single Ru adatom on Co(0001) with Zr in a quarter of its top layer by RPBE (remark: the added element's arrangement is assumed) => nearest-neighbor Co distance at the lowest-energy site 2.39 Å, height h at the preferred adsorption site, above the top atom of the clean surface 1.20 Å, q_Bader at the most stable adsorption site -0.65 e, magnitude of the adatom's Hirshfeld magnetic moment (spin only) at the lowest-energy site 1.55 Bohr magnetons